According to PET-MAD-S 1.6 (machine-learned potential), Au₄AgSn (Cmmm, No. 65) has a heat of formation of -0.01 eV atom⁻¹.

According to PET-OMat-S (machine-learned potential), VWIr₁₀ (Imm2, No. 44) has a lowest zone-center optical phonon frequency (negative if imaginary) of 106.8 cm⁻¹.

According to HSE06 hybrid DFT, CuGa4MnSe8 (R3m) (+1.5% biaxial strain in the (0001) plane) has a theoretical band gap Eg of 0.00 eV.

At the r2SCAN meta-GGA level, Cu₄P₂O₉ (Pnma, No. 62) shows a theoretical band gap Eg of 0.64 eV.

According to r²SCANh, YHBrI (P-3m1, No. 164) has a theoretical band gap Eg of 4.11 eV.

According to HSE06 hybrid DFT, Ba₃HfTi₂O₉ (Amm2, No. 38) (-1.5% biaxial strain in the (010) plane) has a theoretical lowest direct bandgap of 4.199 eV.

At the mTASK level, GeS₂ (P4₂/nmc, No. 137) shows a directionally averaged hole effective mass (harmonic mean) of 1.140 mₑ.

According to HSE12s, Ir₂BC₃ (Fmm2, No. 42) has a volume per atom of 8.8 Å3/atom.